First-principles data

Formula & Space group & System & Method & Remark & ¹⁷O HFC principal value A_ii (lowest in magnitude) [MHz] & Intermediate-magnitude principal value of the ¹⁷O hyperfine tensor [MHz] & Largest-magnitude principal value of the ¹⁷O hyperfine tensor [MHz] & Core spin-polarisation contribution to A_iso(¹⁷O) [MHz] \\
\hline
corundum (aluminum oxide) & - & carbon–yttrium complex (C(O)–Y(Al)), charge +1, spin 1/2, about C1 symmetry, nucleus: O with 4 Al at 1.84 to 1.99 Å, 2.49 Å from the atom with the most spin & HSE06 hybrid DFT & a lower, rearranged state exists & -12.4 & -12.5 & -43.2 & 8.07 \\
monoclinic HfO2 & P21/c & In on Hf's site next to interstitial H, charge +1, spin 1/2, about C1 symmetry, nucleus: O with 2 Hf at 2.07 to 2.11 Å and 1 O at 2.32 Å, with the most spin & HSE06 hybrid DFT & - & 48.0 & 49.7 & -245 & 84.0 \\
HfZrO4 & Pc & Ta on Hf's site next to Y on Zr's site, polar orthorhombic phase, Hf and Zr in alternate (001) planes, charge -1, spin 1/2, about C1 symmetry, nucleus: O with 1 Hf at 2.09 Å, 2 Zr at 2.17 to 2.21 Å and 1 Ta at 2.27 Å, 2.27 Å from the atom with the most spin & HSE06 hybrid DFT & - & 3.00 & 4.37 & -7.03 & 1.64 \\
m-zirconium dioxide & - & technetium incorporated on the zirconium sublattice (Tc(Zr)), charge 0, spin 3/2, about C1 symmetry, nucleus: O with 1 Tc at 2.12 Å and 3 Zr at 2.16 to 2.29 Å, 2.12 Å from the atom with the most spin & HSE06 hybrid DFT & - & 0.45 & -4.71 & -5.68 & 1.61 \\
α-quartz silica & - & boron–sulfur complex (B(Si)–S(O)), charge 0, spin 1/2, about C1 symmetry, nucleus: O with 2 Si at 1.61 Å, 3.02 Å from the atom with the most spin & HSE06 hybrid DFT & - & -5.32 & -5.36 & -12.0 & 1.49 \\